DFT results

## HfCo5 [#65]
HSE06 results
remark: doubtful: the cell isn't fully relaxed
heat of formation: -0.16 eV/atom

## FrLiCuPo2 [I-4m2]
PET-MAD-S 1.6 (machine-learned potential) results
remark: doubtful: it relaxed to a cell whose proportions differ from the given one's by over 8%
heat of formation: -0.57 eV/atom

## Au8MnCu3 [#12]
HSE06 results
heat of formation: -0.12 eV/atom

## HfLiNi [I4mm]
r2SCAN+rVV10 results
heat of formation: -0.01 eV/atom

## HfMo5 [#123]
HSE06 results
heat of formation: -0.03 eV/atom

## Ca2OTe [#122]
r2SCAN+D3(BJ) results
heat of formation: -2.42 eV/atom

## BaCdBiF [#129]
PBEsol results
heat of formation: -1.75 eV/atom

## In3Ga5P2As6 [#160]
optB86b-vdW results
remark: doubtful: it includes the strain energy of another functional's geometry
heat of formation: -0.23 eV/atom

## GaAl4P5 [#82]
r²SCAN results
heat of formation: -0.70 eV/atom

## CsLiSnCl6 [#149]
r2SCAN+D3(BJ) results
heat of formation: -1.71 eV/atom

## PtSnSeS2 [#12]
rVV10 results
heat of formation: -0.39 eV/atom

## Ba2Ca2SiGeO8 [Pm]
GAM results
heat of formation: -2.48 eV/atom